## Li6ZnO4 (P4_2/nmc, #137)
r2SCAN results
gravimetric heat capacity at constant volume (298 K): 1.15 J g⁻¹ K⁻¹

## MnPdTeO6 (P-31c)
r²SCAN+U results
mean on-site interatomic force constant (IFC) for Mn: 103 N/m
mean on-site interatomic force constant (IFC) for Pd: 643 N/m
mean on-site interatomic force constant (IFC) for Te: 670 N/m
mean on-site interatomic force constant (IFC) for O: 233 N/m

## LiLuF4 (I41/a)
HSE06 results
ion-clamped dielectric constant: 2.21
refractive index n: 1.49
refractive index anisotropy (Δn): 0.026
below-bandgap Fresnel reflectance: 0.038
electronic polarizability αe: 4.70 Å³ per formula unit
experimental value: refractive index = 1.494 (scheelite, at 632.8 nm, along c, 300 K)

## YBO2Se (Cmc2_1, #36)
r2SCAN results
remark: without LO-TO splitting
maximum zone-center phonon frequency (no LO-TO splitting): 1496 cm^-1

## Ba5OSe4 (I4)
r²SCAN+rVV10 and r²SCAN results
elastic constant C11: 82.3 GPa
elastic constant C12: 23.9 GPa
elastic constant C13: 14.9 GPa
elastic constant C33: 83.1 GPa
elastic constant C44: 15.7 GPa
elastic constant C66: 25.1 GPa

## BeGeN2 (Pna2_1, #33), hole transport
r²SCAN+SOC results
Seebeck coefficient at 600 K and a carrier concentration of 1e+18 cm⁻³: 696 uV/K
Seebeck coefficient at 600 K and a carrier concentration of 1e+19 cm⁻³: 499 uV/K
Seebeck coefficient at 600 K and a carrier concentration of 1e+20 cm⁻³: 307 uV/K
Seebeck coefficient at 600 K and a carrier concentration of 1e+21 cm⁻³: 140 uV/K

## calcium scandate (Fd-3m, #227)
r2SCAN results
total (electronic + ionic) dielectric constant: 16

## CaY2Se4 (Imma, #74), absolute temperature 300 K
r²SCAN+rVV10 results
median heat-carrier MFP: 36 nm
v_median of heat-carrying phonons: 2.2 km/s
median phonon scattering time for heat-carrying modes: 17 ps

## SrCaO2 (P4/mmm, #123), n-type conduction
HSE06+SOC results
Seebeck coefficient at 900 K and a carrier concentration of 1e+18 cm⁻³: -664 uV/K
Seebeck coefficient at 900 K and a carrier concentration of 1e+19 cm⁻³: -466 uV/K
Seebeck coefficient at 900 K and a carrier concentration of 1e+20 cm⁻³: -272 uV/K
Seebeck coefficient at 900 K and a carrier concentration of 1e+21 cm⁻³: -105 uV/K

## CuNbO3 (P2_1/c, #14)
r2SCAN results
√⟨u_a²⟩ of O at 298 K: 0.088 Å
root-mean-square displacement of oxygen atoms along b at 298 K: 0.085 Å
root mean square atomic displacement (O, ∥ c, 298 K): 0.089 Å

## Sc3P2 (Pnma, #62)
r2SCAN results
distance between the nearest scandium and phosphorus atoms: 2.60 Å

## K2Na4Be2O5 (P4_2/mnm, #136), hole transport
r²SCAN+SOC results
remark: The holes are so heavy that they may hop rather than move in bands, which the calculation assumes
Seebeck coefficient at 900 K and a carrier concentration of 1e+18 cm⁻³: 823 uV/K
Seebeck coefficient at 900 K and a carrier concentration of 1e+19 cm⁻³: 625 uV/K
Seebeck coefficient at 900 K and a carrier concentration of 1e+20 cm⁻³: 426 uV/K
Seebeck coefficient at 900 K and a carrier concentration of 1e+21 cm⁻³: 222 uV/K